Computed values

Task: estimate the r²SCAN result for tetragonal ordered Ta₂Ga₀.₅Al₀.₅ in No. 124.
Answer: Ta 5d PDOS at E_F (states/eV/Ta atom) 0.67, Ga 4s PDOS at E_F (states/eV/Ga atom) 0.007, Ga 4p PDOS at E_F (states/eV/Ga atom) 0.096 and Al 3p PDOS at E_F (states/eV/Al atom) 0.093

Task: estimate the r²SCAN result for ScNb3Sn2C2 in P3m1.
Answer: Sc 3d PDOS at E_F (states/eV/Sc atom) 0.43, Nb 4d PDOS at E_F (states/eV/Nb atom) 0.64, Sn 5s PDOS at E_F (states/eV/Sn atom) 0.050, Sn 5p PDOS at E_F (states/eV/Sn atom) 0.24 and C 2p PDOS at E_F (states/eV/C atom) 0.097

Q: What does r²SCAN+U+rVV10 give for monoclinic Cu₅PuBr₁₂ in No. 12?
A: The Cu 3d PDOS at E_F (states/eV/Cu atom) is 0.24, the Pu 6d PDOS at E_F (states/eV/Pu atom) is 0.017, the Pu 5f PDOS at E_F (states/eV/Pu atom) is 2.06 and the Br 4p PDOS at E_F (states/eV/Br atom) is 0.14.

Task: estimate the r²SCAN result for orthorhombic CrRu₅Ir₆ in No. 65.
Answer: Cr 3d PDOS at E_F (states/eV/Cr atom) 0.86, Ru 4d PDOS at E_F (states/eV/Ru atom) 1.05 and Ir 5d PDOS at E_F (states/eV/Ir atom) 0.64